formula, method, remark, result
Fm-3m Co2FeAl(110) on Cmcm Sr2Ta2O7(010), r2SCAN+rVV10, this method failed a lab check: work of separation, interfacial work of separation 0.769 J/m2
TiN(100) (Fm-3m)/AlGaN2(010) (Pmc2_1) [wurtzite (10-10)], r2SCAN+rVV10, this method failed a lab check: work of separation, interfacial work of separation 1.49 J/m2
"AgCl(100) (Fm-3m)/Cu2ZnSnS4(001) (I-4), fit 2", r2SCAN+rVV10, -, interfacial work of separation 0.724 J/m2; shortest nearest-neighbor distance across the interface 2.40 Å
TaNi3(010) (Pmmn)/VB2(10-11) (P6/mmm), r2SCAN+rVV10, -, interfacial work of separation 4.29 J/m2; shortest nearest-neighbor distance across the interface 1.93 Å; ΔΦ (TaNi3 relative to VB2) 0.0285 eV
Au(111) (Fm-3m)/InAs(111)A (F-43m), r2SCAN+rVV10, this method failed a lab check: work of separation, interfacial work of separation 1.37 J/m2
CaS(100) (Fm-3m)/MgO(100) (Fm-3m), r2SCAN+rVV10, -, interfacial work of separation 0.417 J/m2; shortest nearest-neighbor distance across the interface 2.63 Å; dipole-induced potential shift at the interface 0.288 eV
Cu(110) (Fm-3m)/In4Sn3O12(001) (P-1), r2SCAN+rVV10, this method failed a lab check: work of separation, interfacial work of separation 1.74 J/m2
ThIr5(0001) (P6/mmm)/TaBO4(110) (I4_1/amd), r2SCAN+rVV10, this method failed a lab check: work of separation, interfacial work of separation 2.72 J/m2
LuPd(100) (Pm-3m)/LiTaO3(11-20) (R3c), r2SCAN+rVV10, this method failed a lab check: work of separation, interfacial work of separation 2.37 J/m2
R-3m PdCoO2(01-12) on C2/m Ga2O3(100), r2SCAN+rVV10, this method failed a lab check: work of separation, interfacial work of separation 1.67 J/m2
P63/mmc Ru(10-10) on Fm-3m NaCl(100), r2SCAN+rVV10, this method failed a lab check: work of separation, interfacial work of separation 0.610 J/m2
"BaMoO3(100) (Pm-3m)/Au(110) (Fm-3m), fit 4", r2SCAN+rVV10, -, interfacial work of separation 1.40 J/m2; shortest nearest-neighbor distance across the interface 3.28 Å; ΔΦ (BaMoO3 relative to Au) -3.42 eV
ScF3(110) (Pm-3m)/MoS2(0001) (P6_3/mmc), r2SCAN+rVV10, -, interfacial work of separation 0.133 J/m2; shortest nearest-neighbor distance across the interface 3.04 Å; dipole-induced potential shift at the interface 0.0276 eV
Rh2O3(100) (Pbcn)/Ga2O3(01-12) (R-3c), r2SCAN+rVV10, -, interfacial work of separation 3.58 J/m2; shortest nearest-neighbor distance across the interface 1.95 Å; dipole-induced potential shift at the interface -0.380 eV
Co2MnGe(111) (Fm-3m)/Dy(0001) (P6_3/mmc), r2SCAN+rVV10, -, interfacial work of separation 4.15 J/m2; shortest nearest-neighbor distance across the interface 2.43 Å; ΔΦ (Co2MnGe relative to Dy) 0.915 eV
"LiCl(100) (Fm-3m)/CsS(010) (Immm), fit 3", r2SCAN+rVV10, -, interfacial work of separation 0.215 J/m2; shortest nearest-neighbor distance across the interface 2.46 Å; dipole-induced potential shift at the interface 0.452 eV